Calculated properties

- ordered Mg0.5Hg0.5S (P3m1), ε_[1-100] = +1.5%, uniaxial: HSE06 calculated electronic band gap 1.47 eV
- KTlBa2Br6 (R3), on the lattice of KTlPb2Br6: r²SCAN minimum optical phonon frequency ω_min at the Γ point (imaginary modes negative) 24.77 cm^-1
- Cs2GeCl5I (I4mm), +1.5% biaxial strain in the (110) plane: BEEF-vdW E_strained − E_unstrained 0.490 meV atom⁻¹, average in-plane stress (tensile positive) 0.195 GPa
- CdIn4P4Se (R3m): HSE06 calculated electronic band gap 1.22 eV